Simulation summary

Within GW (G0W0 from PBE), CsKBr2 [#164] (biaxial ε∥ = +0.75%, (0001) plane) is found to have a calculated energy gap of 6.66 eV.

LuYO3 [#156] (at the lattice parameters of LaYO3) was studied in mBJ, where its electron effective mass equals 1.04 m₀.